- HfSi6 (#31): r²SCAN net spin moment 0.00 Bohr magnetons per atom